mBEEF run on hexagonal CsVCl3 (P63/mmc), (11-20) surface, 14.4 Å film (remark: not the ground state) finished: calculated band gap = 1.3 eV
HSE06 run on Ba2ZnAl(11-20) slab (R3m, no. 160), film thickness 4.5 Å finished: calculated band gap = 0.0 eV
HSE06 run on SrMgAg, (100) slab, around 9 Å in thickness, indices relative to the ordered structure's axes, outermost Ag exchanged for Cu finished: calculated band gap = 0.0 eV
HSE06 run on Hf2CN(110) slab (P4/nmm, no. 129), film thickness 9.1 Å finished: calculated band gap = 0.0 eV
r2SCAN run on NbV3Mo2Si2 (Pmm2) finished: calculated band gap = 0.0 eV
v2-sregTM run on Zr3Sn (Pm-3m, no. 221) finished: calculated band gap = 0.0 eV [measured: Zr3Sn (A15, Pm-3n): band gap 0 eV (a metal, no gap)]
HSE06 run on Sc2SnN (P63/mmc), (10-10) surface, 14.1 Å film finished: calculated band gap = 0.0 eV
r2SCAN+D3(BJ)-ATM run on Lu2ZrO5 (Cmcm, no. 63) finished: calculated band gap = 4.5 eV